compound, system, theory, remark, result
chlorinated m-HfO₂(-111) with 2.3 terminal Cl and 6.9 bridging Cl per nm², "one impact of a neutral 25 eV Ar atom, impact along the surface normal, aimed at 0.1 Å from the centre of the broadest gap between the top-lying atoms, b = 0.14 Å relative to O 0.6 Å below the top and b = 1.89 Å relative to Hf 0.1 Å below the top, slab at 0 K, depths from the host's highest atom, sign negative above it", r²SCAN molecular dynamics, "the total energy wasn't well conserved; one trajectory, not a mean", potential energy change ΔV at 305.7 fs along the trajectory 11.54 eV; potential energy change ΔV at 515.7 fs along the trajectory 8.14 eV
"bare Si(111), with adatoms and rest atoms (2×2)", "one impact of a neutral 25 eV Ar atom, incident along the surface normal, on a trajectory passing 1.28 Å from the Si atom 1.3 Å below the top and 1.35 Å from the Si atom 1.8 Å below the top, substrate at 0 K, depth measured down from the topmost host atom, negative above it", r²SCAN molecular dynamics, "one trajectory, not a mean", potential energy change ΔV at 1.2 fs along the trajectory -0.02 eV; potential energy change ΔV at 7.1 fs along the trajectory 0.10 eV; potential energy change ΔV at 13 fs along the trajectory 0.79 eV; potential energy change ΔV at 19.2 fs along the trajectory 3.21 eV; potential energy change ΔV at 25.9 fs along the trajectory 8.82 eV; potential energy change ΔV at 27.4 fs along the trajectory 9.82 eV
monolayer MoS₂, "one impact of a neutral 5 eV F atom, 0° incidence, targeted 0.1 Å from the highest Mo, straight-line path 1.77 Å from one top-layer S atom and 1.80 Å from another, 0 K slab, z positive into the surface from the host's highest atom", r²SCAN molecular dynamics, "one trajectory, not a mean", potential energy change ΔV at 106.8 fs along the trajectory 2.95 eV; potential energy change ΔV at 251.5 fs along the trajectory 2.56 eV; potential energy change ΔV at 390.4 fs along the trajectory 1.46 eV; potential energy change ΔV at 517.7 fs along the trajectory 1.38 eV; potential energy change ΔV at 661.4 fs along the trajectory 0.84 eV
"β-Si3N4(0001) with 6.0 NH2 and 6.0 NH per nm², after 4.0 exchanges per nm² of NH2 for F", "one impact of a neutral 50 eV Ar atom, incident along the normal, aimed at a point 0.1 Å from the highest Si atom, on a line that passes 0.54 Å from H 0.8 Å above the top and 0.95 Å from N at the top, slab at 0 K, depths below the host's highest atom, negative above it", r²SCAN molecular dynamics, "one trajectory, not a mean", potential energy change ΔV at 29.5 fs along the trajectory 17.91 eV; potential energy change ΔV at 31.7 fs along the trajectory 22.80 eV; potential energy change ΔV at 57.2 fs along the trajectory 31.69 eV; potential energy change ΔV at 74.9 fs along the trajectory 29.10 eV; potential energy change ΔV at 92.5 fs along the trajectory 25.37 eV; potential energy change ΔV at 126 fs along the trajectory 24.08 eV
"Si0.5Ge0.5(100)-(2×1), with one H on each dimer atom, then modified (added O: 1.6 per nm²)", "recoil ejection of SiHO from the surface, kick along the outward normal to the group SiHO as a whole with ligands that it shared with its neighbours, which has 2 Si-Ge and 1 O-Si bonds to the surface and whose Si lies 1.36 Å below the highest atom, 1.22 nm² cell at 0 K, one trajectory after a recoil of 10.34 eV", r²SCAN molecular dynamics, -, potential energy change ΔV at 8.19 fs along the trajectory 1.73 eV; potential energy change ΔV at 17.11 fs along the trajectory 4.06 eV; potential energy change ΔV at 29.11 fs along the trajectory 5.93 eV; potential energy change ΔV at 42.61 fs along the trajectory 6.52 eV; potential energy change ΔV at 57.61 fs along the trajectory 6.79 eV; potential energy change ΔV at 74.11 fs along the trajectory 7.01 eV